With DFT-r2SCAN, we obtain for a H interstitial in Cu$_2$Au$_3$Al$_{12}$Si (C2/m) a H binding energy (one added atom) of -0.79 eV, a relaxation volume Ω$_{rel}$ of an interstitial hydrogen atom of 4.4 Å3 and a change in the cell's net magnetic moment due to a single hydrogen interstitial of 0.00 Bohr magnetons.